DFT results

| Formula | Symmetry | Case | Theory | Remark | Fermi level above the bulk VBM at which the defect at the core changes between charge states 0 and -1 [eV] | Bulk defect level (+2/+1) above Ev [eV] | Bulk defect level (+1/0) above Ev [eV] | Bulk defect level (0/-1) above Ev [eV] |
|---|---|---|---|---|---|---|---|---|
| Si | Fd3̄m | Ta_i at the core of the undissociated screw dislocation, Burgers vector 1/2⟨110⟩, line along ⟨110⟩, core structure: glide set, reconstructed with a double period, one defect per 15.4 Å of line | r²SCAN | not checked against measurements | 0.45 | 0.13 | 0.27 | 0.65 |